DFT results

At the DFT (r2SCAN) level, Ir-193 Moessbauer spectrometry of ZrIr6Al5 (#65) shows a mean isomer shift against Ir metal of -0.16 mm/s. At the DFT (r2SCAN) level, Ir-193 Moessbauer spectrometry of La2NiIr3Sn4 (#115) shows a mean isomer shift against Ir metal of 0.13 mm/s. According to DFT (r2SCAN), the 193Ir Mössbauer spectrum of ScIr5Al4 (P4/mmm) has a mean isomer shift against Ir metal of -0.10 mm/s. At the DFT (r2SCAN) level, the 193Ir Mössbauer spectrum of La2RhIr3As4 (P-4m2) shows a mean isomer shift against Ir metal of -0.23 mm/s. According to DFT (r2SCAN), Ir-193 Moessbauer spectrometry of HfIrIn (#189) has a mean isomer shift against Ir metal of 0.37 mm/s. At the DFT (r2SCAN) level, the 193Ir Mössbauer spectrum of Nb2CoIrSn2 (Pm) shows a mean isomer shift against Ir metal of 1.19 mm/s. According to DFT (r2SCAN), Ir-193 Moessbauer spectrometry of Er4Ir7Ge6 (#229) has a mean isomer shift against Ir metal of -0.20 mm/s. At the DFT (r2SCAN) level, Ir-193 Moessbauer spectrometry of La2Ir4InGe3 (#115) shows a mean isomer shift against Ir metal of 0.09 mm/s. At the DFT (r2SCAN) level, the 193Ir Mössbauer spectrum of LiIr3 (Imm2) shows a mean isomer shift against Ir metal of 0.72 mm/s. According to DFT (r2SCAN), the 193Ir Mössbauer spectrum of RhIr2Pt (R3m) has a mean isomer shift against Ir metal of 0.08 mm/s. At the DFT (r2SCAN) level, Ir-193 Moessbauer spectrometry of CoRuIr3 (#12) shows a mean isomer shift against Ir metal of 0.44 mm/s. According to DFT (r2SCAN), Ir-193 Moessbauer spectrometry of Mn2Ir5GeB2 (#127) has a mean isomer shift against Ir metal of -0.64 mm/s. At the DFT (r2SCAN) level, Ir-193 Moessbauer spectrometry of Sr2NiIr3Sn4 (#115) shows a mean isomer shift against Ir metal of 0.22 mm/s. According to DFT (r2SCAN), the 193Ir Mössbauer spectrum of YIrSn (P-62m) has a mean isomer shift against Ir metal of 0.65 mm/s. According to DFT (r2SCAN), Ir-193 Moessbauer spectrometry of ScMgIr (#189) has a mean isomer shift against Ir metal of 2.20 mm/s. According to DFT (r2SCAN), Ir-193 Moessbauer spectrometry of La2Ir4GaSb3 (#115) has a mean isomer shift against Ir metal of -0.56 mm/s. According to DFT (r2SCAN), Ir-193 Moessbauer spectrometry of Ti2CrFeIr2Al2 (#115) has a mean isomer shift against Ir metal of 0.97 mm/s. At the DFT (r2SCAN) level, Ir-193 Moessbauer spectrometry of Ca2FeIr4Si3 (#115) shows a mean isomer shift against Ir metal of 0.81 mm/s. According to DFT (r2SCAN), Ir-193 Moessbauer spectrometry of CaCuIrO5 (#2) has a mean isomer shift against Ir metal of 0.66 mm/s. At the DFT (r2SCAN) level, the 193Ir Mössbauer spectrum of Ti6MoIr5 (Cmmm) shows a mean isomer shift against Ir metal of 1.37 mm/s. According to DFT (r2SCAN), Ir-193 Moessbauer spectrometry of MgTa5Ir6 (#71) has a mean isomer shift against Ir metal of 0.81 mm/s. At the DFT (r2SCAN) level, Ir-193 Moessbauer spectrometry of Zr2Ni3Ir3 (#47) shows a mean isomer shift against Ir metal of 0.96 mm/s. At the DFT (r2SCAN) level, the 193Ir Mössbauer spectrum of CaIr2Ga2 (P4/nmm) shows a mean isomer shift against Ir metal of 0.48 mm/s. According to DFT (r2SCAN), Ir-193 Moessbauer spectrometry of MgHf2Ir3 (#123) has a mean isomer shift against Ir metal of 0.80 mm/s.